DFT results

Q: What does r2SCAN+rVV10 give for the etch step (*Si)SiBr3 + H(g) → *Si• + SiHBr3(g) (H• breaking the last Si-Si back bond) on Si(111), with one H on each top Si atom (1.15 nm² cell)?
A: The ZPE correction to the reaction energy (separated reactants → separated products) is 0.21 eV.